Simulation summary

[SevenNet-l3i5 (machine-learned potential)] MnP (Pnma, #62), (100) face, 10.3 Å thick layer: specific surface energy = 2.27 J/m^2